{"compound": "Zn4As2IBr", "space_group": "#82", "method": "TASK", "m_e* [mₑ]": 0.19}
{"compound": "PbZn3S2Te2", "space_group": "#160", "system": "in the unit cell of CdZn3S2Te2", "method": "hybrid DFT (HSE06)", "theoretical VBM–CBM gap [eV]": 1.26}
{"compound": "GaBNAs", "space_group": "#187", "system": "+1% (0001) biaxial strain", "method": "DFT (LDA)", "strain energy [meV atom⁻¹]": 5.050, "⟨σ_∥⟩ (tension positive) [GPa]": 5.109}
{"compound": "GaAl5N3As3", "space_group": "#156", "method": "hybrid DFT (HSE06)", "N(E) within ~0.4 eV of E_F [states/eV per atom]": 0.042}